First-principles data

According to DFT-PBEsol, Ni3PtCu4 (space group P2/m) has a formation energy of -0.02 eV/atom.
According to DFT-PBEsol, NbPt6Sn (space group P4/mmm, #123) has an elastic constant C33 of 329.7 GPa, an elastic constant C44 of 68.18 GPa, a Poisson's ratio (Hill average) of 0.357, a longitudinal speed of sound in a polycrystal of 4.369 km/s, a transverse speed of sound in a polycrystal of 2.060 km/s and an elastic Debye temperature of 275.1 K.
According to LAK, a sheet of AgF (-2% biaxial strain in its plane) has an ionization potential of 5.18 eV.
At the DFT-PBEsol level, Cu4B4TeSSe6 (space group P1, #1) shows a calculated smallest direct gap of 1.219 eV.
At the GLLB-SC level, Cd3Zn3Se5Te (space group P3m1, #156) shows a calculated band gap of 1.00 eV.
At the SevenNet-l3i5 (machine-learned potential) level, Hf2ZrGeO8 (space group C2/m, #12) shows a volume of 12.1 Å³/atom.
At the DFT-PBEsol level, Ti2GaC MAX phase (space group P63/mmc) shows a density of states within about 0.2 eV of the Fermi level of 0.334 states/eV per atom.
At the LDA (VWN) level, MgGeO2 (space group I4mm, #107) shows an electron effective mass of 0.73 m_e.
At the vdW-DF3-opt2 level, C2H9N11O8 (space group C2/c) (at 2 GPa) shows a calculated smallest direct gap of 2.712 eV.
According to DFT-PBEsol, Ca4HgPb2 (space group R-3m, #166) has a calculated band gap of 0.00 eV.
According to DFT-r2SCAN, Co2Ga2Sn (space group P-3m1, #164) has a volume of 14.8 Å³/atom.
At the LAK level, Pb2TiSnO6 (space group Pmm2, #25) shows a calculated band gap of 3.08 eV.
According to DFT-PBEsol, Co4Pt5Cd (space group P4/mmm, #123) has a bulk modulus of 229 GPa.
According to DFT-PBEsol, L12 VPt3 (+3% biaxial strain in the (001) plane) has a calculated band gap of 0.00 eV.
At the DFT-HSE06 level, ScTiNi (space group P-62m, #189) (remark: doubtful: it includes the strain energy of another functional's geometry) shows a formation energy of -0.34 eV/atom.
At the DFT-r2SCAN level, BaBi2O6 (space group C2/c) shows a calculated smallest direct gap of 1.564 eV. When BaBi2O6 (PbSb2O6 type, P-31m) is measured, the band gap is 1.93 eV.
At the MACE-MPA-0 (machine-learned potential) level, LuSiO (space group R-3m, #166) shows a shear modulus (Hill average) of 79.80 GPa, a Young's modulus (Hill average) of 200.3 GPa, an elastic constant C11 of 253.3 GPa, an elastic constant C12 of 92.41 GPa, an elastic constant C13 of 81.63 GPa and an elastic constant C33 of 214.2 GPa.
At the DFT-r2SCAN level, TiRh7 (space group Fm-3m, #225) (-2% biaxial strain in the (110) plane) shows a volume of 13.4 Å³/atom.
According to SevenNet-0 (machine-learned potential), Mn2NiMoO6 (space group R3, #146) (remark: doubtful: it relaxed to a cell whose proportions differ from the given one's by over 8%) has a volume of 11.4 Å³/atom.
According to MACE-MPA-0 (machine-learned potential), In2BiSb (space group P21/m, #11) has a volume of 31.5 Å³/atom.
At the PBEsol+DMFT level, Ir2Co3PtAl2 (space group Pmmm) (-1% biaxial strain in the (001) plane) shows a calculated band gap of 0.00 eV.
At the DFT-r2SCAN level, ZrNi7 (space group P-6m2) shows a volume of 11.7 Å³/atom.
At the WC level, TiTaNiGa5 (space group P4/mmm, #123) shows a density of states within about 0.2 eV of the Fermi level of 0.730 states/eV per atom, a spin polarisation near the Fermi level of -2.46 % and a largest spin moment on one atom of 0.370 μB.
At the DFT-r2SCAN level, La4PbAsTe2 (space group P2/m) shows a density of 6.687 g/cm³, a mean distance to the nearest neighbour of 3.182 Å, a lattice constant a of 7.909 Å, a lattice constant b of 4.567 Å, a lattice constant c of 7.964 Å and a β of the conventional cell of 109.4 °.